Compound; System; Method; Remark; Result
gaseous Ga(vinyl)2; name: divinylgallium; G0W0@ωB97X-D3(BJ)//ωB97X-D3(BJ); not checked against measurements; "binding energy of occupied level 13 counted down from the HOMO, degenerate levels counted once 24.0 eV; binding energy of occupied level 14 counted down from the HOMO, degenerate levels counted once 24.1 eV; binding energy of occupied level 15 counted down from the HOMO, degenerate levels counted once 25.6 eV; binding energy of occupied level 16 counted down from the HOMO, degenerate levels counted once 25.8 eV"
gaseous La(allyl)3; name: tris(allyl)lanthanum; G0W0@ωB97X-D3(BJ)//ωB97X-D3(BJ); not checked against measurements; "binding energy of occupied level 13 counted down from the HOMO, degenerate levels counted once 25.0 eV; binding energy of occupied level 14 counted down from the HOMO, degenerate levels counted once 25.8 eV"
gaseous Co(iPr-amd)2; name: bis(N,N'-diisopropylacetamidinato)cobalt; G0W0@ωB97X-D3(BJ)//ωB97X-D3(BJ); not checked against measurements; "binding energy of occupied level 13 counted down from the HOMO, degenerate levels counted once 10.6 eV; binding energy of occupied level 14 counted down from the HOMO, degenerate levels counted once 10.9 eV; binding energy of occupied level 15 counted down from the HOMO, degenerate levels counted once 11.0 eV; binding energy of occupied level 16 counted down from the HOMO, degenerate levels counted once 11.7 eV; binding energy of occupied level 17 counted down from the HOMO, degenerate levels counted once 11.7 eV; binding energy of occupied level 18 counted down from the HOMO, degenerate levels counted once 11.8 eV"
gaseous MoO2H(iPr-amd); name: (N,N'-diisopropylacetamidinato)hydridodioxomolybdenum; G0W0@ωB97X-D3(BJ)//ωB97X-D3(BJ); not checked against measurements; "binding energy of occupied level 13 counted down from the HOMO, degenerate levels counted once 13.6 eV; binding energy of occupied level 14 counted down from the HOMO, degenerate levels counted once 13.7 eV; binding energy of occupied level 15 counted down from the HOMO, degenerate levels counted once 13.8 eV; binding energy of occupied level 16 counted down from the HOMO, degenerate levels counted once 13.8 eV; binding energy of occupied level 17 counted down from the HOMO, degenerate levels counted once 14.7 eV; binding energy of occupied level 18 counted down from the HOMO, degenerate levels counted once 15.4 eV"
gaseous Rh(acac)(C4H6); name: (acetylacetonato)(butadiene)rhodium; G0W0@ωB97X-D3(BJ)//ωB97X-D3(BJ); not checked against measurements; "binding energy of occupied level 13 counted down from the HOMO, degenerate levels counted once 13.9 eV; binding energy of occupied level 14 counted down from the HOMO, degenerate levels counted once 14.1 eV; binding energy of occupied level 15 counted down from the HOMO, degenerate levels counted once 14.4 eV; binding energy of occupied level 16 counted down from the HOMO, degenerate levels counted once 14.9 eV; binding energy of occupied level 17 counted down from the HOMO, degenerate levels counted once 15.2 eV; binding energy of occupied level 18 counted down from the HOMO, degenerate levels counted once 15.9 eV"
gaseous Ti(MeCp)F3; name: trifluoro(methylcyclopentadienyl)titanium; G0W0@ωB97X-D3(BJ)//ωB97X-D3(BJ); not checked against measurements; "binding energy of occupied level 13 counted down from the HOMO, degenerate levels counted once 15.2 eV; binding energy of occupied level 14 counted down from the HOMO, degenerate levels counted once 15.2 eV; binding energy of occupied level 15 counted down from the HOMO, degenerate levels counted once 15.6 eV; binding energy of occupied level 16 counted down from the HOMO, degenerate levels counted once 17.6 eV; binding energy of occupied level 17 counted down from the HOMO, degenerate levels counted once 18.6 eV; binding energy of occupied level 18 counted down from the HOMO, degenerate levels counted once 19.0 eV"
gaseous TaF5(OH2); name: aquapentafluorotantalum; G0W0@ωB97X-D3(BJ)//ωB97X-D3(BJ); not checked against measurements; binding energy of occupied level 13 counted down from the HOMO, degenerate levels counted once 36.8 eV
gaseous NbEtCl4; name: tetrachloro(ethyl)niobium; G0W0@ωB97X-D3(BJ)//ωB97X-D3(BJ); not checked against measurements; "binding energy of occupied level 13 counted down from the HOMO, degenerate levels counted once 15.4 eV; binding energy of occupied level 14 counted down from the HOMO, degenerate levels counted once 16.2 eV; binding energy of occupied level 15 counted down from the HOMO, degenerate levels counted once 20.7 eV; binding energy of occupied level 16 counted down from the HOMO, degenerate levels counted once 24.6 eV; binding energy of occupied level 17 counted down from the HOMO, degenerate levels counted once 24.6 eV; binding energy of occupied level 18 counted down from the HOMO, degenerate levels counted once 25.1 eV"
gaseous ZrCl4(SMe2); name: tetrachloro(dimethyl sulfide)zirconium; G0W0@ωB97X-D3(BJ)//ωB97X-D3(BJ); not checked against measurements; "binding energy of occupied level 13 counted down from the HOMO, degenerate levels counted once 20.7 eV; binding energy of occupied level 14 counted down from the HOMO, degenerate levels counted once 23.8 eV; binding energy of occupied level 15 counted down from the HOMO, degenerate levels counted once 24.1 eV; binding energy of occupied level 16 counted down from the HOMO, degenerate levels counted once 24.5 eV; binding energy of occupied level 17 counted down from the HOMO, degenerate levels counted once 26.2 eV; binding energy of occupied level 18 counted down from the HOMO, degenerate levels counted once 38.5 eV"
gaseous Sb(OMe); name: methoxoantimony; G0W0@ωB97X-D3(BJ)//ωB97X-D3(BJ); not checked against measurements; binding energy of occupied level 13 counted down from the HOMO, degenerate levels counted once 30.4 eV
gaseous HfCl2(OiPr); name: dichloro(isopropoxo)hafnium; G0W0@ωB97X-D3(BJ)//ωB97X-D3(BJ); not checked against measurements; "binding energy of occupied level 13 counted down from the HOMO, degenerate levels counted once 19.9 eV; binding energy of occupied level 14 counted down from the HOMO, degenerate levels counted once 23.0 eV; binding energy of occupied level 15 counted down from the HOMO, degenerate levels counted once 24.3 eV; binding energy of occupied level 16 counted down from the HOMO, degenerate levels counted once 24.9 eV; binding energy of occupied level 17 counted down from the HOMO, degenerate levels counted once 30.7 eV"
gaseous VCl3(NCO); name: trichloro(isocyanato)vanadium; G0W0@ωB97X-D3(BJ)//ωB97X-D3(BJ); not checked against measurements; "binding energy of occupied level 13 counted down from the HOMO, degenerate levels counted once 13.9 eV; binding energy of occupied level 14 counted down from the HOMO, degenerate levels counted once 14.0 eV; binding energy of occupied level 15 counted down from the HOMO, degenerate levels counted once 16.6 eV; binding energy of occupied level 16 counted down from the HOMO, degenerate levels counted once 17.2 eV; binding energy of occupied level 17 counted down from the HOMO, degenerate levels counted once 18.4 eV; binding energy of occupied level 18 counted down from the HOMO, degenerate levels counted once 25.3 eV"
gaseous Sc(NEtMe)2(OH); name: bis(ethylmethylamido)(hydroxo)scandium; G0W0@ωB97X-D3(BJ)//ωB97X-D3(BJ); not checked against measurements; "binding energy of occupied level 13 counted down from the HOMO, degenerate levels counted once 15.3 eV; binding energy of occupied level 14 counted down from the HOMO, degenerate levels counted once 15.6 eV; binding energy of occupied level 15 counted down from the HOMO, degenerate levels counted once 15.7 eV; binding energy of occupied level 16 counted down from the HOMO, degenerate levels counted once 15.9 eV; binding energy of occupied level 17 counted down from the HOMO, degenerate levels counted once 18.9 eV; binding energy of occupied level 18 counted down from the HOMO, degenerate levels counted once 21.2 eV"
gaseous InMe(CF3); name: methyl(trifluoromethyl)indium; G0W0@ωB97X-D3(BJ)//ωB97X-D3(BJ); not checked against measurements; "binding energy of occupied level 13 counted down from the HOMO, degenerate levels counted once 22.2 eV; binding energy of occupied level 14 counted down from the HOMO, degenerate levels counted once 22.4 eV; binding energy of occupied level 15 counted down from the HOMO, degenerate levels counted once 24.9 eV; binding energy of occupied level 16 counted down from the HOMO, degenerate levels counted once 37.1 eV; binding energy of occupied level 17 counted down from the HOMO, degenerate levels counted once 39.6 eV"
gaseous PdCp(OH); name: (cyclopentadienyl)(hydroxo)palladium; G0W0@ωB97X-D3(BJ)//ωB97X-D3(BJ); "not checked against measurements; a ground state's spin is unsure"; "binding energy of occupied level 13 counted down from the HOMO, degenerate levels counted once 13.5 eV; binding energy of occupied level 14 counted down from the HOMO, degenerate levels counted once 13.7 eV; binding energy of occupied level 15 counted down from the HOMO, degenerate levels counted once 14.2 eV; binding energy of occupied level 16 counted down from the HOMO, degenerate levels counted once 14.4 eV; binding energy of occupied level 17 counted down from the HOMO, degenerate levels counted once 15.2 eV; binding energy of occupied level 18 counted down from the HOMO, degenerate levels counted once 18.0 eV"
gaseous IrCl; name: iridium monochloride; G0W0@ωB97X-D3(BJ)//ωB97X-D3(BJ); not checked against measurements; "binding energy of occupied level 13 counted down from the HOMO, degenerate levels counted once 13.4 eV; binding energy of occupied level 14 counted down from the HOMO, degenerate levels counted once 13.6 eV; binding energy of occupied level 15 counted down from the HOMO, degenerate levels counted once 24.4 eV"